Calculated properties

BaPbLu4O8 in Amm2 by DFT (PBEsol) (remark: doubtful: the cell and its end members may not have kept one structure) => E_mix (ref. BaLu2O4 and PbLu2O4, both Cmcm) 0.060 meV per atom